First-principles data

When a Ga atom (in C4H10Ga; bonded to 2 C, and to 2 O of the surface) of the adsorbed product of the step O-H* + GaEt3 → O-GaEt2* + C2H6 on hydroxylated α-Al2O3(0001), with 15.3 bridging OH per nm² (coverage 0.73 per nm²) is calculated with r²SCAN ΔSCF on r²SCAN+rVV10 geometries (remark: not checked against measurements; the product may have lower forms), the ΔBE Ga 2p3/2 vs. isolated GaEt3 molecule (Ga bonded to 3 C) is -1.62 eV and the initial-state part of the Ga 2p3/2 shift (relative to Ga bonded to 3 C in gaseous GaEt3) is -0.97 eV.
We ran r²SCAN ΔSCF on r²SCAN+rVV10 geometries on a surface Ga atom (bonded to 5 O; 1.7 Å below the adsorbate-free surface's top heavy atom) beside reacted SiF4 (split into F3Si (on Ga and O) and F (on Ga)) on β-Ga2O3 (010) surface without adsorbates (coverage 0.73 per nm²) (remark: its lab check passed, but had no case like this; the surface is metastable, as it has a lower form; other products may be lower) and found that its binding energy offset of the gallium 2p3/2 photoemission peak from the substrate's own peak is 0.76 eV, its Ga 2p3/2 BE shift from the substrate line (initial-state part only) is 0.74 eV and its final-state (screening) contribution to the Ga 2p3/2 binding energy shift from the substrate line is 0.02 eV.
We ran HSE06 ΔSCF on r²SCAN+rVV10 geometries on a surface Ga atom (bonded to 4 O; 4.7 Å below the adsorbate-free surface's top heavy atom) beside the adsorbed product of the step O-Sn(OMe)3* + H2O → O-Sn(OH)(OMe)2* + MeOH (earlier: Sn(OMe)4 monomer binds at O-H and loses OMe as MeOH) on amorphous InGaZnO4 with 6.9 OH per nm² (coverage 0.86 per nm²) (remark: its lab check passed, but had no case like this; one small patch, and a learned potential made the glass; the surface is metastable, as it has a lower form; the product may have lower forms) and found that its binding energy offset of the gallium 2p3/2 photoemission peak from the substrate's own peak is -0.03 eV.
When a Ga atom (bonded to 3 C, and to O of the surface) of intact adsorbed GaMe3 on hydroxylated anatase TiO2(001) surface (4.7 terminal OH/nm²) (coverage 0.78 per nm²) is calculated with PBEsol ΔSCF on r²SCAN+rVV10 geometries (remark: not checked against measurements; the real surface's full reconstruction is left out), the Ga 2p3/2 CLS (ref. Ga bound to 3 C in GaMe3 gas) is -1.65 eV.
We ran PBEsol ΔSCF on r²SCAN+rVV10 geometries on a surface Ga atom (bonded to 3 As, and to Cl of the adsorbate; 0.5 Å below the adsorbate-free surface's top heavy atom) beside intact adsorbed ZrCl4 on clean (110) surface of GaAs (coverage 0.74 per nm²) (remark: its lab check passed, but had no case like this) and found that its binding energy offset of the gallium 2p3/2 photoemission peak from the substrate's own peak is 0.19 eV.
When a Ga atom (in C2H6Ga; bonded to 2 C, and to 2 O of the surface) of the adsorbed product of the step GaMe3 → GaMe2* + Me* on ZnO(10-10) (wurtzite, clean surface) (coverage 0.75 per nm²) is calculated with r²SCAN ΔSCF on r²SCAN+rVV10 geometries (remark: not checked against measurements; the product may have lower forms), the Ga 2p3/2 CLS (ref. Ga bound to 3 C in GaMe3 gas) is -0.85 eV, the initial-state effect on the Ga 2p3/2 CLBE shift, referenced to Ga bonded to 3 C in GaMe3 vapor is 0.39 eV and the ΔEFS, final-state Ga 2p3/2 shift relative to Ga with 3 C neighbors in free Ga(CH3)3 is -1.24 eV.
When a surface Ga atom (bonded to 3 N, and to F of the adsorbate; 0.2 Å below the adsorbate-free surface's top heavy atom) beside reacted hexafluoroacetylacetone (enol) (split into C5HF6O2 (on Ga and N) and H (on N)) on clean (10-10) surface of GaN (coverage 1.01 per nm²) is calculated with r²SCAN ΔSCF on r²SCAN+rVV10 geometries (remark: its lab check passed, but had no case like this; other products may be lower), the binding energy offset of the gallium 2p3/2 photoemission peak from the substrate's own peak is 1.39 eV, the Ga 2p3/2 BE shift from the substrate line (initial-state part only) is 1.15 eV and the final-state (screening) contribution to the Ga 2p3/2 binding energy shift from the substrate line is 0.24 eV.
We ran PBEsol ΔSCF on r²SCAN+rVV10 geometries on a Ga atom (in CH3Ga; bonded to C, and to 3 Pd of the surface) of reacted GaMe3 (split into CH3Ga (on Pd) and 2 × CH3 (on Pd)) on bare Pd(111) slab (coverage 0.95 per nm²) (remark: not checked against measurements; other products may be lower) and found that its work-function-corrected Ga 2p3/2 core-level shift relative to Ga bonded to 3 C in gaseous GaMe3 (adsorbate-free surface Φ added) is -1.48 eV.
We ran HSE06 ΔSCF on r²SCAN+rVV10 geometries on a Ga atom (bonded to 3 C, and to N of the surface) of intact adsorbed GaEt3 on Si(100)(2×1) with 0.5 ML NH2 and 0.5 ML H paired on each dimer, with NH2 confined to one side of the row (coverage 0.85 per nm²) (remark: not checked against measurements) and found that its ΔBE Ga 2p3/2 vs. isolated GaEt3 molecule (Ga bonded to 3 C) is -2.77 eV.